Calculated properties

PBEsol gives structurally amorphous Ni2Al3 (quenched from the melt) (remark: a learned potential made the glass) a Ni–Ni distance of closest approach of 2.32 Å, a Ni–Al distance of closest approach of 2.20 Å and an Al–Al distance of closest approach of 2.45 Å.